First-principles data

crystal & system & method & remark & mean Cl-Zn ICOHP (added Cl bonded to 1 Zn) [eV] & mean Cl-Zn bond order ICOBI (added Cl bonded to 1 Zn) \\
\hline
a rearranged form of amorphous InGaZnO4 with OH, after adsorbing 5.2 HCl per nm² & 1.16 nm² cell & r²SCAN+rVV10 & a rebuilt layer, which a real surface needn't reach; from a provisional projection; one patch of a glass that a learned potential made & -2.36 & 0.35 \\